{"compound": "(100)-oriented TmHfN2 surface", "space_group": "I4_1/amd", "method": "r2SCAN", "E_vac − E_F [eV]": 1.66}
{"compound": "(113)-oriented TiCoGa5 surface", "space_group": "P4/mmm", "system": "spin-restricted", "method": "r2SCAN", "E_vac − E_F [eV]": 4.40}
{"compound": "Li3Ta8Ir8Al3Sn5", "space_group": "R3m", "system": "(11-20) surface", "method": "r2SCAN", "E_vac − E_F [eV]": 4.17}
{"compound": "(100)-oriented Cu3MnS4 surface", "space_group": "P-43m", "method": "r2SCAN", "E_vac − E_F [eV]": 4.49}
{"compound": "(14-50)-oriented Zr3WOs3 surface", "space_group": "R-3", "method": "r2SCAN", "E_vac − E_F [eV]": 4.39}
{"compound": "(001)-oriented Ru3Zn2Al2 surface", "space_group": "I4/mmm", "method": "r2SCAN", "E_vac − E_F [eV]": 3.88}
{"compound": "(10-16)-oriented YPt2Sn surface", "space_group": "P6_3/mmc", "method": "r2SCAN", "E_vac − E_F [eV]": 3.55}
{"compound": "ScZr5N6", "space_group": "C2/m", "system": "(131) surface", "method": "r2SCAN", "E_vac − E_F [eV]": 2.02}